Calculations on the MoO2(110) surface (space group #225) (8.7 Å slab) with HISS (remark: doubtful: it includes the strain energy of another functional's geometry) yield a γ_surf of 1.9 J/m².

Calculations on the Hg3S2Te(010) surface (space group #9) (19.4 Å slab) with PBEsol yield a γ_surf of 0.2 J/m².

With PBEsol, we obtain for the Y2Cu2Ga(100) surface (space group #65) (8.1 Å slab) a γ_surf of 1.4 J/m².

Calculations on the Cd5Se4Te(100) surface (space group #82) (19.5 Å slab) with GAM (remark: doubtful: it includes the strain energy of another functional's geometry) yield a γ_surf of 0.5 J/m².

With PBEsol, we obtain for the Au5Cu4Ge(101) surface (space group #123) (6.1 Å slab) a γ_surf of 1.2 J/m².

With PBEsol, we obtain for the Sc6RhAs2(10-10) surface (space group #189) (6.3 Å slab) a γ_surf of 1.1 J/m².

With MACE-MPA-0 (machine-learned potential), we obtain for the Cr5Co(100) surface (space group #65) (7.9 Å slab) a γ_surf of 2.7 J/m².

Calculations on the (100) surface of Al2BP2As (space group I-4m2) (5.5 Å film) with mBEEF (remark: doubtful: it includes the strain energy of another functional's geometry) yield a γ_surf of 0.9 J/m².